First-principles data

non-crystalline Ga-Zn oxide of metal composition Ga:Zn = 5:1, Ga atom (bonded to 4 O; 3.34 Å from the defect) at an O vacancy (charge 0; the missing O was bonded to 2 Ga and 1 Zn; nearest metals Ga at 1.6 Å, Ga at 1.8 Å, Zn at 2.5 Å, Ga at 3.0 Å and Ga at 3.3 Å) by r2SCAN (remark: such values missed their lab check; a learned potential made the glass) -> quadrupole interaction constant C_Q of the ⁷¹Ga nucleus -7.9 MHz, electric-field-gradient (EFG) asymmetry η 0.76
non-crystalline InGaZnO<sub>4</sub>, Ga atom (bonded to 4 O at 1.82 to 1.98 Å), defect-free, quenched sample 5 by r2SCAN (remark: such values missed their lab check; a learned potential made the glass) -> quadrupole interaction constant C_Q of the ⁷¹Ga nucleus 27.0 MHz, electric-field-gradient (EFG) asymmetry η 0.43
amorphous In-Ga-Zn-O (In:Ga:Zn = 2:3:1), Ga atom (bonded to 5 O; 3.56 Å from the defect) at an O vacancy holding one H (charge +1; as H on metal; the missing O was bonded to 1 In and 2 Ga; nearest metals Ga at 1.8 Å, In at 2.2 Å, Ga at 2.9 Å, Ga at 3.4 Å and Ga at 3.6 Å) by r2SCAN (remark: such values missed their lab check; a learned potential made the glass; includes a lasting rearrangement of the glass) -> quadrupole interaction constant C_Q of the ⁷¹Ga nucleus 10.6 MHz, electric-field-gradient (EFG) asymmetry η 0.28
non-crystalline Ga<sub>2</sub>O<sub>3</sub>, Ga atom (bonded to 5 O; 3.02 Å from the defect) at interstitial H (charge +1; as a hydroxyl; nearest metals Ga at 2.3 Å, Ga at 2.4 Å, Ga at 2.4 Å, Ga at 2.8 Å and Ga at 3.0 Å) by LAK on r2SCAN geometries (remark: such values missed their lab check; a learned potential made the glass; the sign means little, as η is near 1) -> quadrupole interaction constant C_Q of the ⁷¹Ga nucleus 15.3 MHz
amorphous In-Ga-Zn-O (In:Ga:Zn = 3:1:1), Ga atom (bonded to 6 O; to 4 O without the defect; 2.32 Å from the defect) at interstitial H (charge -1; as a hydroxyl; nearest metals Ga at 2.3 Å, In at 2.5 Å, In at 2.5 Å, In at 2.8 Å and Ga at 2.9 Å) by r2SCAN (remark: such values missed their lab check; a learned potential made the glass; it may ionize in a larger cell; metals trap two of the electrons, and in HSE06 such forms are almost never as stable as charge +1; includes a lasting rearrangement of the glass) -> quadrupole interaction constant C_Q of the ⁷¹Ga nucleus -11.6 MHz, electric-field-gradient (EFG) asymmetry η 0.28
amorphous In-Ga-Zn-O (In:Ga:Zn = 4:1:1), Ga atom (bonded to 5 O at 1.88 to 2.00 Å), defect-free, quenched sample 2 by r2SCAN (remark: such values missed their lab check; a learned potential made the glass) -> quadrupole interaction constant C_Q of the ⁷¹Ga nucleus 7.6 MHz, electric-field-gradient (EFG) asymmetry η 0.40
amorphous In-Ga-Zn-O (In:Ga:Zn = 1:2:1), Ga atom (bonded to 4 O; 2.38 Å from the defect) at an O vacancy (charge 0; the missing O was bonded to 3 Ga; nearest metals Ga at 1.6 Å, Ga at 1.6 Å, Ga at 2.4 Å, Ga at 3.2 Å and Zn at 3.4 Å) by HSE06 on r2SCAN geometries (remark: such values missed their lab check; a learned potential made the glass) -> quadrupole interaction constant C_Q of the ⁷¹Ga nucleus 22.2 MHz
amorphous Ga-Zn oxide (Ga:Zn = 1:5), Ga atom (bonded to 4 O; 3.84 Å from the defect) at an O vacancy holding one H (charge +1; as H on metal; the missing O was bonded to 1 Ga and 2 Zn; nearest metals Ga at 1.9 Å, Zn at 2.0 Å, Zn at 2.6 Å, Zn at 2.8 Å and Zn at 2.9 Å) by LAK on r2SCAN geometries (remark: such values missed their lab check; a learned potential made the glass; includes a lasting rearrangement of the glass) -> quadrupole interaction constant C_Q of the ⁷¹Ga nucleus 10.1 MHz
non-crystalline In-Ga oxide of metal composition In:Ga = 1:1, Ga atom (neighbours O at 1.89, 1.89, 1.93 and 1.97 Å; H at 1.65 Å; nearest metal Ga at 3.00 Å; 1.65 Å from the defect) at interstitial H (charge -1; as H on metal; nearest metals Ga at 1.7 Å, Ga at 2.2 Å, In at 2.3 Å, In at 2.9 Å and Ga at 3.1 Å) by LAK on r2SCAN geometries (remark: such values missed their lab check; a learned potential made the glass; usually not the lowest form at this charge; includes a lasting rearrangement of the glass) -> quadrupole interaction constant C_Q of the ⁷¹Ga nucleus 23.6 MHz, electric-field-gradient (EFG) asymmetry η 0.46
non-crystalline In-Ga oxide of metal composition In:Ga = 1:5, Ga atom (bonded to 5 O; 3.37 Å from the defect) at interstitial H (charge -1; as a hydroxyl; nearest metals Ga at 2.6 Å, Ga at 2.6 Å, In at 2.8 Å, Ga at 3.1 Å and Ga at 3.1 Å) by HSE06 on r2SCAN geometries (remark: such values missed their lab check; a learned potential made the glass; metals trap two of the electrons, and in HSE06 such forms are almost never as stable as charge +1) -> quadrupole interaction constant C_Q of the ⁷¹Ga nucleus 16.5 MHz
amorphous In-Ga-Zn-O (In:Ga:Zn = 1:3:6), Ga atom (bonded to 4 O; 3.27 Å from the defect) at an O vacancy (charge +2; the missing O was bonded to 1 Ga and 3 Zn; nearest metals Zn at 2.1 Å, Zn at 2.4 Å, Ga at 2.5 Å, Ga at 2.9 Å and Zn at 3.2 Å) by LAK on r2SCAN geometries (remark: such values missed their lab check; a learned potential made the glass; the structure isn't a minimum in HSE06; includes a lasting rearrangement of the glass) -> quadrupole interaction constant C_Q of the ⁷¹Ga nucleus -15.2 MHz